{"formula": "amorphous indium-gallium oxide (1:5 In:Ga)", "case": "O atom (bonded to 3 Ga; 3.02 Å from the defect) at an O vacancy (charge 0; the missing O was bonded to 3 Ga; nearest metals Ga at 1.5 Å, Ga at 1.6 Å, Ga at 2.1 Å, Ga at 3.3 Å and Ga at 3.4 Å)", "xc": "r²SCAN", "remark": "such values missed their lab check; a learned potential made the glass", "NQCC C_Q for ¹⁷O [MHz]": 6.65, "EFG tensor asymmetry": 0.28}
{"formula": "In-Ga-Zn oxide (amorphous, 1:4:1 metal atomic ratio)", "case": "O atom (bonded to 3 Ga at 1.86 to 1.90 Å), defect-free, quenched sample 8", "xc": "r2SCAN with semicore states", "remark": "such values missed their lab check; a learned potential made the glass", "NQCC C_Q for ¹⁷O [MHz]": 4.83}
{"formula": "amorphous gallium-zinc oxide (2:1 Ga:Zn)", "case": "O atom (bonded to 2 Ga and 1 Zn; to 2 Ga without the defect; 3.61 Å from the defect) at an O vacancy holding two H (charge +2; as one H on metal and a hydroxyl; the missing O was bonded to 2 Ga and 1 Zn; nearest metals Ga at 1.8 Å, Ga at 1.9 Å, Zn at 3.2 Å, Ga at 3.4 Å and Ga at 3.5 Å)", "xc": "HSE06 on r2SCAN geometries", "remark": "such values missed their lab check; a learned potential made the glass", "NQCC C_Q for ¹⁷O [MHz]": 6.49}
{"formula": "In-Ga-Zn oxide (amorphous, 4:1:1 metal atomic ratio)", "case": "O atom (bonded to 1 In, 1 Ga and 2 Zn; 3.15 Å from the defect) at interstitial H (charge -1; as a hydroxyl; nearest metals In at 2.5 Å, In at 2.5 Å, Zn at 2.5 Å, In at 2.8 Å and In at 3.0 Å)", "xc": "HSE06 on r2SCAN geometries", "remark": "such values missed their lab check; a learned potential made the glass; metals trap two of the electrons, and in HSE06 such forms are almost never as stable as charge +1; includes a lasting rearrangement of the glass", "NQCC C_Q for ¹⁷O [MHz]": -1.41}
{"formula": "amorphous gallium-zinc oxide (1:2 Ga:Zn)", "case": "O atom (bonded to 1 Ga and 3 Zn; 3.19 Å from the defect) at an O vacancy holding one H (charge +1; as H on metal; the missing O was bonded to 4 Zn; nearest metals Zn at 1.7 Å, Zn at 2.0 Å, Zn at 2.2 Å, Zn at 2.7 Å and Zn at 3.2 Å)", "xc": "r²SCAN", "remark": "such values missed their lab check; a learned potential made the glass", "NQCC C_Q for ¹⁷O [MHz]": 3.24, "EFG tensor asymmetry": 0.85}
{"formula": "amorphous indium-gallium oxide (1:1 In:Ga)", "case": "O atom (bonded to 1 In and 2 Ga at 1.94 to 2.04 Å), defect-free, quenched sample 7", "xc": "r2SCAN with semicore states", "remark": "such values missed their lab check; a learned potential made the glass", "NQCC C_Q for ¹⁷O [MHz]": 5.71}
{"formula": "amorphous In-Ga-Zn oxide (In:Ga:Zn = 3:1:2)", "case": "O atom (bonded to 2 In and 2 Zn; 3.08 Å from the defect) at interstitial H (charge -1; as H on metal; nearest metals Zn at 1.7 Å, In at 1.9 Å, In at 2.2 Å, In at 2.8 Å and In at 3.2 Å)", "xc": "LAK on r2SCAN geometries", "remark": "such values missed their lab check; a learned potential made the glass; usually not the lowest form at this charge", "NQCC C_Q for ¹⁷O [MHz]": 1.64}
{"formula": "amorphous indium-gallium oxide (1:2 In:Ga)", "case": "O atom (bonded to 1 In and 2 Ga; 3.33 Å from the defect) at an O vacancy (charge 0; the missing O was bonded to 2 In and 1 Ga; nearest metals In at 1.8 Å, Ga at 1.8 Å, In at 2.5 Å, Ga at 3.6 Å and Ga at 3.6 Å)", "xc": "HSE06 on r2SCAN geometries", "remark": "such values missed their lab check; a learned potential made the glass", "NQCC C_Q for ¹⁷O [MHz]": 5.31}
{"formula": "amorphous In-Zn oxide (In:Zn = 1:2)", "case": "O atom (bonded to 1 In and 3 Zn; 2.92 Å from the defect) at interstitial H (charge -1; as a hydroxyl; nearest metals Zn at 2.5 Å, Zn at 2.5 Å, In at 2.7 Å, In at 2.9 Å and Zn at 3.0 Å)", "xc": "LAK on r2SCAN geometries", "remark": "such values missed their lab check; a learned potential made the glass; it may ionize in a larger cell; metals trap two of the electrons, and in HSE06 such forms are almost never as stable as charge +1; includes a lasting rearrangement of the glass", "NQCC C_Q for ¹⁷O [MHz]": 2.98}
{"formula": "amorphous form of Ga2O3", "case": "O atom (bonded to 3 Ga at 1.87 to 2.10 Å), defect-free, quenched sample 6", "xc": "LAK on r2SCAN geometries", "remark": "such values missed their lab check; a learned potential made the glass", "NQCC C_Q for ¹⁷O [MHz]": 3.94}
{"formula": "amorphous In-Ga-Zn oxide (In:Ga:Zn = 5:1:6)", "case": "O atom (bonded to 1 In, 1 Ga and 1 Zn; 2.88 Å from the defect) at an O vacancy holding two H (charge +2; as one H on metal and a hydroxyl; the missing O was bonded to 4 Zn; nearest metals Zn at 1.9 Å, Zn at 1.9 Å, Zn at 2.0 Å, Zn at 2.0 Å and Ga at 3.6 Å)", "xc": "LAK on r2SCAN geometries", "remark": "such values missed their lab check; a learned potential made the glass", "NQCC C_Q for ¹⁷O [MHz]": 4.03}
{"formula": "In-Ga-Zn oxide (amorphous, 2:1:3 metal atomic ratio)", "case": "O atom (bonded to 4 Zn at 1.85 to 2.03 Å), defect-free, quenched sample 5", "xc": "r2SCAN with semicore states", "remark": "such values missed their lab check; a learned potential made the glass; the sign means little, as η is near 1", "NQCC C_Q for ¹⁷O [MHz]": 1.85}